DFT results

crystal, symmetry, case, theory, remark, result
cubic calcium zirconium trioxide, "Pm-3m, cubic", -, WC, doubtful, hole effective mass (harmonic mean over directions) 1.264 m_0
ordered Mg0.75Zn0.25S, "P4/mmm, tetragonal", P = 6 GPa, DFT-PBEsol, -, computed minimum direct band gap 1.758 eV